compound & case & functional & remark & Bi 4f binding energy minus that of bismuth substituting for germanium in charge state +1 [eV] \\
\hline
germanium & B$_\text{Ge}$-Bi$_\text{Ge}$ pair, at the measured lattice, charge 0, atom: Bi with 1 B at 2.41 Å and 3 Ge at 2.70 Å, part of the defect & HSE06 ΔSCF on r2SCAN geometries & such values missed their lab check, which had only other elements; one k-point can split like atoms by about 0.3 eV; the frozen core may make Bi's shifts too large & -0.24 \\